Calculated properties

* Ir2WO6 [Pna2_1]: B3LYP theoretical Eg^dir 1.50 eV, mass per unit volume 10.97 g/cc, energy relative to competing phases 65 meV/atom
* As2TeS2 [R-3m]: r²SCAN+rVV10 theoretical Eg^dir 0.69 eV
* Cu5ScO4 [P2_1/c]: r²SCAN theoretical Eg^dir 0.64 eV
* SnSiO4 [Cmcm]: r²SCAN+rVV10 total magnetic moment per atom 0.00 μ_B/atom
* Sr2Hf3S8 [C2/m]: the RPA on the bulk modulus (on r²SCAN's orbitals) bulk modulus K calculated within the RPA 58 GPa
* zinc-blende InBi: G0W0@HSE06 with spin-orbit coupling E_inv (G0W0, negative for inverted bands) -2.19 eV, G0W0 class margin 2.19 eV, lasting inversion energy from one-shot GW -2.19 eV
* NiScSe [P4/nmm]: r²SCAN+rVV10 theoretical Eg^dir 0.69 eV
* Ba4IrO7 [C2]: r²SCAN shear modulus G 36 GPa, Young's modulus E 95 GPa
* CrRuTe3 [Imm2]: r²SCAN+rVV10 atomic volume 23.0 Å³/atom
* HfSn3O5 [I4mm]: r²SCAN+rVV10 formation energy -2.06 eV/atom
* Cu3Ta7O19 [P6_3/m]: r²SCAN mass per unit volume 8.61 g/cc, energy relative to competing phases 20 meV/atom, cohesion energy 6.86 eV/atom
* Pt3P4 [P1]: r²SCAN+rVV10 atomic volume 15.7 Å³/atom
* TaN2 [Cmcm]: r²SCAN atomic volume 13.9 Å³/atom
* (BF3)(PF3) [Pna2_1]: r²SCAN+rVV10 atomic volume 14.3 Å³/atom
* BaGd2O4 [Pnma]: r²SCAN formation energy -3.48 eV/atom
* MgNb2Si [P42/mmc]: r²SCAN total magnetic moment per atom 0.00 μ_B/atom